1. NaBiCl4 [C2/c]: r2SCAN+rVV10 quadrupole coupling size (Bi) 82.1 MHz, highest NQR line (Bi) 13.2 MHz
2. monoclinic C16H18O3 [P2_1, monoclinic]: r2SCAN+rVV10 electrons per atom (filled shells, C 2p) 2.8, band centre from the valence band top (filled shells, C 2p) -5.41 eV, electrons per atom (filled shells, H 1s) 0.6, band centre from the valence band top (filled shells, H 1s) -5.72 eV, electrons per atom (filled shells, O 2p) 4.3, band centre from the valence band top (filled shells, O 2p) -5.26 eV